{"formula": "h-BN-type magnesium oxide", "experimental value": "MgO (magnesia, Fm-3m): band gap 7.8 eV", "xc": "LDA", "computed smallest direct gap [eV]": 3.490}
{"formula": "ordered Hg0.25Zn0.75S", "sg": "P3m1, No. 156", "case": "+1.5% (0001) biaxial strain, out-of-plane dimension fixed", "xc": "HSE06@PBE", "computed smallest direct gap [eV]": 1.716}
{"formula": "BTO", "sg": "Pm-3m, No. 221", "case": "lattice fixed to that of SrTiO3", "experimental value": "unstrained BaTiO3 (Pm-3m): band gap 3.41 eV (thermal gap from high-temperature equilibrium conductivity (above 600 C), conductivity minimum vs PO2)", "xc": "PBE", "computed smallest direct gap [eV]": 1.965}
{"formula": "SnGeSe2", "sg": "Pmn21", "case": "+1.2% biaxial strain in the (010) plane", "xc": "HSE06@PBE", "computed smallest direct gap [eV]": 1.331}